Computed values

[r2SCAN meta-GGA] triclinic Y4Te4O26S4 (space group P-1): heat of formation = -2.10 eV atom⁻¹
[r2SCAN+U] orthorhombic MnCsPO3F3 (space group C222_1): heat of formation = -2.71 eV atom⁻¹
[r2SCAN+rVV10] orthorhombic potassium oxopentachlororhenate(V) (space group Pnma): heat of formation = -1.68 eV atom⁻¹
[r2SCAN meta-GGA] monoclinic NaGaSe2O8 (space group C2/m): heat of formation = -1.19 eV atom⁻¹
[r2SCAN meta-GGA] SrPtP (space group P213): heat of formation = -1.26 eV atom⁻¹
[r2SCAN meta-GGA] tetragonal AlPt2Hf2Sb (space group I-42d): heat of formation = -1.11 eV atom⁻¹
[r2SCAN meta-GGA] Ca2NiSn2 (space group C2/m): heat of formation = -0.60 eV atom⁻¹
[r2SCAN+U] monoclinic Fe3Mg2O8 (space group C2/m): heat of formation = -1.78 eV atom⁻¹
[r2SCAN meta-GGA] FePd6Sn (space group P4/mmm): heat of formation = -0.31 eV atom⁻¹
[r2SCAN meta-GGA] tetragonal RhTiLa (space group P4/nmm): heat of formation = -0.58 eV atom⁻¹
[r2SCAN meta-GGA] Ba4AuZn3 (space group Pmm2): heat of formation = -0.32 eV atom⁻¹
[r2SCAN meta-GGA] CsNaOsO4 (space group I-4): heat of formation = -1.46 eV atom⁻¹
[r2SCAN meta-GGA] tetragonal Ca2SrB18 (space group P4/mmm): heat of formation = -0.49 eV atom⁻¹
[r2SCAN+rVV10] orthorhombic TiGaBa2S5 (space group Cmc2_1): heat of formation = -1.81 eV atom⁻¹
[r2SCAN meta-GGA] ScPt5As (space group P4/mmm): heat of formation = -0.81 eV atom⁻¹
[r2SCAN meta-GGA] triclinic Pb2B2O5 (space group P1): heat of formation = -2.06 eV atom⁻¹
[r2SCAN meta-GGA] LaHf4N6 (space group Cmcm): heat of formation = -1.92 eV atom⁻¹
[r2SCAN meta-GGA] beta-Cu2P2O7 (space group C2/m): heat of formation = -1.81 eV atom⁻¹
[r2SCAN meta-GGA] orthorhombic Pt4Ca3Ge4 (space group Immm): heat of formation = -0.90 eV atom⁻¹
[r2SCAN+rVV10] tetragonal SrKCsI4 (space group I4mm): heat of formation = -1.75 eV atom⁻¹
[r2SCAN meta-GGA] tetragonal Al2Nb5Sb (space group I4/mcm): heat of formation = -0.36 eV atom⁻¹
[r2SCAN meta-GGA] triclinic RhNi2Se4 (space group P-1): heat of formation = -0.40 eV atom⁻¹
[r2SCAN+rVV10] monoclinic Cr2MnK2Te6 (space group C2/m): heat of formation = -0.69 eV atom⁻¹
[r2SCAN meta-GGA] monoclinic HgP2H4 (space group Cc): heat of formation = 0.02 eV atom⁻¹